Simulation summary

With rev-vdW-DF2, we obtain for orthorhombic Au2GaMg2 (space group #71) (remark: doubtful: it includes the strain energy of another functional's geometry) a formation energy per atom of -0.43 eV per atom.